First-principles data

* YAG (Y3Al5O12) [Ia-3d], interstitial Ag: r2SCAN with HSE06 band edges (remark: a lower state may be missing; a further charge may be stable) highest stable charge 3 e
* quartz-type GeO₂, Sc atom occupying a Ge lattice site (ScGe): DD-RSH-CAM (remark: this method missed its lab check) highest stable charge 3 e, lowest stable charge -1 e
* zinc-blende GaP [F-43m], interstitial Li: HSE (remark: a lower state may be missing; this method missed its lab check) highest stable charge 1 e, lowest stable charge 0.00 e
* MgZn7Se8 [F-43m], interstitial Cl, an ordered alloy: DD-RSH-CAM (remark: a lower state may be missing; this method missed its lab check) highest stable charge 1 e, lowest stable charge -1 e
* ordered Mg₀.₂₅Zn₀.₇₅Se [P4̄3m], interstitial Pt (Ptᵢ), chemically ordered alloy: r2SCAN with HSE06 band edges (remark: a lower state may be missing) highest stable charge 2 e, lowest stable charge 0.00 e
* ordered Ga₀.₇₅Al₀.₂₅P [P4̄3m], I atom occupying a P lattice site (IP), chemically ordered alloy: HSE (remark: a further charge may be stable) highest stable charge 2 e, lowest stable charge 0.00 e
* GaAl3P4 [P-43m], Rh on Al's site, an ordered alloy: r2SCAN with HSE06 band edges highest stable charge 2 e, lowest stable charge -1 e
* ordered Ga₀.₁₂₅Al₀.₈₇₅N [Cm], Re atom occupying a Ga lattice site (ReGa), chemically ordered alloy: r2SCAN with HSE06 band edges (remark: a charge may not be stable) highest stable charge 4 e